{"formula": "BiSbSe3", "case": "isolated sheet, in-plane ε_xx = ε_yy = +1%", "xc": "GGA-PBEsol", "strain energy per atom [meV/atom]": 1.361, "average in-plane stress (tensile positive) [N/m]": 0.865}
{"formula": "La2AlNiO6", "sg": "P4/mmm", "case": "+0.5% biaxial strain in the (001) plane", "xc": "GGA-PBEsol", "strain energy per atom [meV/atom]": 0.611, "⟨σ_∥⟩ (tension positive) [GPa]": 2.095}
{"formula": "SnGa2O4", "sg": "Ama2, No. 40", "case": "under +4.5% shear between [001] and [100]", "xc": "GGA-PBEsol", "strain energy per atom [meV/atom]": 3.195, "τ_shear [GPa]": 1.547}
{"formula": "HgSiCSe", "case": "isolated sheet, in-plane ε_xx = ε_yy = +1.5%", "xc": "PET-OMAD-S (machine-learned potential)", "strain energy per atom [meV/atom]": 4.922, "average in-plane stress (tensile positive) [N/m]": 1.630}
{"formula": "Ga2AlAs3", "sg": "P3m1, No. 156", "case": "(0001)-plane biaxial strain: +1.5%", "xc": "GGA-PBEsol", "strain energy per atom [meV/atom]": 4.891, "⟨σ_∥⟩ (tension positive) [GPa]": 2.263}
{"formula": "Ge3Si", "sg": "C2/m, No. 12", "case": "under uniaxial strain of +3% in the [001] direction, other dimensions fixed", "xc": "GFN1-xTB (tight binding)", "strain energy per atom [meV/atom]": 7.844, "uniaxial stress σ (positive in tension) [GPa]": 3.382}
{"formula": "SrLaGaO4", "sg": "I4mm", "case": "-1.5% biaxial strain in the (100) plane", "xc": "GGA-PBEsol", "strain energy per atom [meV/atom]": 5.783, "⟨σ_∥⟩ (tension positive) [GPa]": -4.590}
{"formula": "Cd2STe", "sg": "P3m1, No. 156", "case": "(0001)-plane biaxial strain: +3%", "xc": "Stillinger-Weber (force field)", "strain energy per atom [meV/atom]": 15.35, "⟨σ_∥⟩ (tension positive) [GPa]": 2.778}
{"formula": "HfZr2S6", "sg": "P-3m1, No. 164", "case": "(0001)-plane biaxial strain: -3%", "xc": "PET-OMat-S+D3(BJ) (machine-learned potential)", "strain energy per atom [meV/atom]": 22.82, "⟨σ_∥⟩ (tension positive) [GPa]": -4.547}
{"formula": "ZrCl", "case": "isolated sheet, in-plane ε_xx = ε_yy = +0.8%", "xc": "PET-OMAD-S (machine-learned potential)", "strain energy per atom [meV/atom]": 1.176, "average in-plane stress (tensile positive) [N/m]": 0.945}
{"formula": "WMoSSe3", "sg": "Cm", "case": "-2.4% biaxial strain in the (100) plane", "xc": "PET-OMat-S+D3(BJ) (machine-learned potential)", "strain energy per atom [meV/atom]": 16.38, "⟨σ_∥⟩ (tension positive) [GPa]": -5.842}
{"formula": "In3GaSe2S2", "sg": "P3m1, No. 156", "case": "(0001)-plane biaxial strain: +1.5%", "xc": "PET-MAD-S 1.6+D3(BJ) (machine-learned potential)", "strain energy per atom [meV/atom]": 3.515, "⟨σ_∥⟩ (tension positive) [GPa]": 1.379}